{"compound": "CrTi2Se4", "space_group": "C2/m, No. 12", "method": "Meep, on r²SCAN", "wire-grid extinction ratio at 365 nm [dB]": 20.0, "wire-grid transmittance at 365 nm [%]": 69}
{"compound": "ZrTi2N2", "space_group": "P-3m1, No. 164", "method": "Meep, on r²SCAN", "wire-grid extinction ratio at 365 nm [dB]": 23.2, "wire-grid transmittance at 365 nm [%]": 66}
{"compound": "L21 Ni2TaAl", "system": "gap: HSE06, wavelength: 365, period: 100, width: 30, height: 100", "method": "Meep, on r²SCAN", "wire-grid extinction ratio at 365 nm [dB]": 34.5, "wire-grid transmittance at 365 nm [%]": 71}
{"compound": "Tl2MnSnTe4", "space_group": "I-42m, No. 121", "method": "Meep, on r²SCAN with the gap of HSE06", "wire-grid extinction ratio at 365 nm [dB]": 32.2, "wire-grid transmittance at 365 nm [%]": 64}
{"compound": "anti-ThCr2Si2-type Gd2BiO2", "method": "Meep, on r²SCAN", "wire-grid extinction ratio at 365 nm [dB]": 14.7, "wire-grid transmittance at 365 nm [%]": 73}
{"compound": "Ca2Co4Ge3P", "space_group": "P4mm, No. 99", "method": "Meep, on r²SCAN", "wire-grid extinction ratio at 365 nm [dB]": 26.8, "wire-grid transmittance at 365 nm [%]": 65}
{"compound": "Y2Co3Ga9", "space_group": "Cmcm, No. 63", "method": "Meep, on r²SCAN", "wire-grid extinction ratio at 365 nm [dB]": 37.6, "wire-grid transmittance at 365 nm [%]": 65}
{"compound": "HfAu", "space_group": "Pm-3m, No. 221", "system": "gap: HSE06, wavelength: 365, period: 100, width: 30, height: 150", "method": "Meep, on PBEsol", "wire-grid extinction ratio at 365 nm [dB]": 18.9, "wire-grid transmittance at 365 nm [%]": 67}